τ-Ni20Al3B6 | DFT-r2SCAN | density of states at the Fermi energy 0.44 per eV per atom
AgCuTiTe3 (space group C2/m) | r²SCAN+rVV10 | electron effective mass along [010] 0.57 mₑ | effective mass of electrons at an angle of 8° to [101] 1.4 mₑ | electron effective mass along a direction 23° from [001] 3.6 mₑ
C15H13ClN4O4 (space group P-1) | r²SCAN+rVV10 | hole eff. mass (b direction) 1.6 mₑ
Tl2PmDyS4 (space group P2/m) | r²SCAN+rVV10 shifted to the HSE06 gap | refractive index n (λ → ∞) 2.59 | high-frequency dielectric constant 6.68 | index of refraction at 589 nm 2.77 | birefringence in the long-wavelength limit 0.059 | birefringence at 589 nm 0.075 | direct-transition absorption onset at α = 1 × 10⁴ cm⁻¹ 3.09 eV
Ca2BeMnO5 (space group Cmc2_1) | r²SCAN+U | volume 11 Å³ per atom
Cs3TlMg2I8 (space group P-3m1) | r²SCAN+rVV10 | hull distance 66 meV/atom | E_coh per atom 2.77 eV atom⁻¹ | crystallographic density Dx 4.08 g/cc | SOC-corrected formation energy -1.325 eV atom⁻¹
HfNbSi2 (space group Pmc2_1) | DFT-r2SCAN | imaginary part of the interband dielectric function at 0.5 eV 81 | imaginary part of the interband dielectric function at 0.75 eV 40 | imaginary part of the interband dielectric function at 1 eV 24 | imaginary part of the interband dielectric function at 1.25 eV 25 | imaginary part of the interband dielectric function at 1.5 eV 26 | imaginary part of the interband dielectric function at 2 eV 18
Tl2HgPuCl6 (space group R3) | r²SCAN+rVV10 | absolute local spin moment on Pu including SOC 3.67 μ_B | total spin magnetization with SOC 3.84 μB per formula unit
Pd(OAc)2 (PdH6C4O4) (space group P2_1/m) | r²SCAN+rVV10 | total magnetic moment per atom 0.0 μB per atom
LaMg11Ni (space group C2/m) | DFT-r2SCAN | unscreened plasma frequency 3.67 eV | root-mean-square Fermi velocity 4.79 ×10⁵ m/s | product of resistivity and mean free path 19.2 ×10⁻¹⁶ Ω m² | lowest plasma frequency ωp 3.26 eV | ωp,max 4.16 eV | product of bulk resistivity and mean free path (ρ0λ) along the optimal axis 16.7 ×10⁻¹⁶ Ω m²
K2Sr3I8 (space group C2/m) | r²SCAN+rVV10 | main component Vzz of the EFG tensor at K -0.70 ×10²¹ V/m² | electric field gradient asymmetry η at the potassium nucleus 0.41 | K NQCC (absolute value) 1.03 MHz | highest ν_NQR(K) 0.527 MHz
Ac2SbH3 (space group C2/m) | r²SCAN shifted to the HSE06 gap | b-axis refractive index at 589 nm 3.65 | refractive index n at 8° from [100] (λ = 589 nm) 3.82 | principal refractive index at 589 nm (axis nearly normal to the ab plane) 3.87